Calculated properties

PBEsol predicts that Cu at the In position (Cu_In) in B2 RhIn (1 in 16) has a density of states within about 0.4 eV of the Fermi energy of 0.427 states/eV per atom. PBEsol gives a neutral vacancy on the Ta sublattice (V_Ta) (site 3 of 3) in Ta5WC6 in C2/m (36-atom cell) a density of states within about 0.4 eV of the Fermi energy of 0.283 states/eV per atom. r²SCAN gives Ti substituting for Sc (site 2 of 3) in Sc3HfC2Sb2 in P3m1 (1 in 12) a density of states within about 0.4 eV of the Fermi energy of 0.450 states/eV per atom. SOGGA predicts that Ba2SrCr2O8 in R3m has a density of states within about 0.4 eV of the Fermi energy of 0.392 states/eV per atom, a spin polarisation of the electronic states near the Fermi level of 97.85 % and a maximum spin magnetic moment on a single atom of 0.920 Bohr magnetons. HSE06 gives TaMoRuCo5 in Amm2 a density of states within about 0.4 eV of the Fermi energy of 0.419 states/eV per atom. r²SCAN gives In at the Ru position (In_Ru) in Ca2Ru2O7 in I41/amd (1 in 8) a density of states within about 0.4 eV of the Fermi energy of 0.682 states/eV per atom. TM gives NiPd2Fe in P4/mmm a density of states within about 0.4 eV of the Fermi energy of 0.843 states/eV per atom, a spin polarisation of the electronic states near the Fermi level of -61.56 % and a maximum spin magnetic moment on a single atom of 3.200 Bohr magnetons. r²SCAN gives neutral interstitial H (H_i) in Ba2Pt6SnGe in C2/m (30-atom cell) a density of states within about 0.4 eV of the Fermi energy of 0.325 states/eV per atom.